{"formula": "Tl₂BaTa₂O₇", "sg": "I4/mmm", "xc": "r2SCAN", "mean Bader atomic volume of thallium [Å^3]": 27.4, "mean Bader atomic volume of barium [Å^3]": 20.3, "mean Bader atomic volume of tantalum [Å^3]": 9.1, "mean Bader atomic volume of oxygen [Å^3]": 13.3}
{"formula": "Mg₂RhSi₃", "sg": "P6₃/mmc", "xc": "r2SCAN", "Drude plasma frequency [eV]": 2.43, "vF,rms [×10⁵ m/s]": 3.93, "electrical resistivity times electron MFP [×10⁻¹⁶ Ω m²]": 36.5, "ωp,min [eV]": 1.83, "ωp,max [eV]": 3.31, "figure of merit ρλ along the optimal transport axis [×10⁻¹⁶ Ω m²]": 20.0}
{"formula": "AgSe₂O₅", "sg": "C2/c", "xc": "r2SCAN+rVV10", "conduction-band effective mass at 12° from the normal to the (001) plane [m₀]": 1.8, "electron mass 12° off the a-axis [m₀]": 3.5, "electron effective mass along [010] [m₀]": 7.0}
{"formula": "NaBiSiS4", "sg": "P21/c", "xc": "r2SCAN", "unsigned quadrupole coupling constant (QCC) of Bi [MHz]": 135, "highest NQR transition frequency for Bi [MHz]": 21.0, "principal EFG component Vzz at the Si site [×10²¹ V/m²]": -1.51, "EFG asymmetry (Si)": 0.88}
{"formula": "Ac₂Au₃Al₄Sn", "sg": "P4̄m2", "xc": "r2SCAN", "average partial charge on actinium by Bader partitioning [e]": 1.68, "average partial charge on gold by Bader partitioning [e]": -2.56, "average partial charge on aluminum by Bader partitioning [e]": 1.35, "average partial charge on tin by Bader partitioning [e]": -1.11}
{"formula": "MgTe", "sg": "P4₂/mnm", "xc": "r2SCAN+rVV10", "hole eff. mass (ab plane) [m₀]": 0.89, "hole mass parallel to the c-axis [m₀]": 1.7}
{"formula": "HgNi₂Br₆", "sg": "P3̄1m", "xc": "r2SCAN+U+rVV10 shifted to the HSE06 gap", "static refractive index n(0)": 2.13, "high-frequency dielectric constant": 4.53, "refractive index at 589 nm": 2.22, "double refraction at long wavelengths": 0.084, "birefringence at a wavelength of 589 nm": 0.099, "reciprocal dispersive power": 16}
{"formula": "Ti₂Nb₄Zn₃C₃", "sg": "C2/c", "xc": "r2SCAN", "Drude plasma frequency [eV]": 2.36, "vF,rms [×10⁵ m/s]": 2.29, "electrical resistivity times electron MFP [×10⁻¹⁶ Ω m²]": 22.1, "ωp,min [eV]": 2.20, "ωp,max [eV]": 2.58, "figure of merit ρλ along the optimal transport axis [×10⁻¹⁶ Ω m²]": 17.6}
{"formula": "Fr₄KP₄", "sg": "Cm", "xc": "r2SCAN+rVV10", "electron band mass [m₀]": 1.10}
{"formula": "Sr₃CdO₄", "sg": "Cmmm", "xc": "r2SCAN", "enthalpy of formation [eV per atom]": -2.52}
{"formula": "Li3Mn2TiSe6", "sg": "C2/m", "xc": "r2SCAN", "unsigned quadrupole coupling constant (QCC) of Ti [MHz]": 2.39, "highest NQR transition frequency for Ti [MHz]": 0.485}
{"formula": "Y₆Co₂Ge", "sg": "Immm", "xc": "r2SCAN", "logarithmic volume derivative of the magnetic moment": 3.81, "bulk modulus B [GPa]": 57.0}
{"formula": "Na₃Ce₂NpN₆", "sg": "C2/m", "xc": "r2SCAN", "E_hull [meV atom⁻¹]": 17, "energy of cohesion [eV per atom]": 4.75, "density ρ [g cm⁻³]": 6.14, "spin-orbit-corrected formation energy per atom [eV per atom]": -1.091}
{"formula": "IrClF₄", "sg": "P2₁", "xc": "r2SCAN+rVV10", "electron band mass [m₀]": 22.00}
{"formula": "LaMg₂Cu₂", "sg": "I4/mmm", "xc": "r2SCAN", "partial DOS of La 5d states at EF per eV and La atom": 1.30, "partial DOS of La 4f states at EF per eV and La atom": 0.13, "partial DOS of Cu 3d states at EF per eV and Cu atom": 0.080}
{"formula": "Pd₂AgTe", "sg": "Fm3̄m", "xc": "r2SCAN", "remark": "metallic, and in good metals electrons carry most of the heat", "B/G": 5.20, "longitudinal speed of sound [km/s]": 3.83, "shear wave velocity [km/s]": 1.50, "mean sound velocity vm [km/s]": 1.70, "Debye temperature [K]": 195, "glass limit of κ_lat [W/m-K]": 0.56}